{"formula": "single In atom adsorbed on Os(0001)", "xc": "DFT-PBEsol", "remark": "the same calculation in r2SCAN+rVV10 missed its lab check on metal adatoms", "adsorption energy relative to the free atom (negative = bound) [eV]": -3.483}
{"formula": "single S atom adsorbed on Pd(111)", "xc": "RPBE", "remark": "not checked against measurements; the slab's magnetism may be an artefact", "adsorption energy relative to the free atom (negative = bound) [eV]": -4.550}
{"formula": "single Ge atom adsorbed on Ta(100)", "xc": "r2SCAN+rVV10", "remark": "not checked against measurements", "adsorption energy relative to the free atom (negative = bound) [eV]": -6.411}
{"formula": "one Ag atom adsorbed on the Co(0001) slab with an applied equibiaxial tensile strain of 1.5%", "xc": "r2SCAN+rVV10", "remark": "this method missed its lab check on metal adatoms", "adsorption energy relative to the free atom (negative = bound) [eV]": -2.814}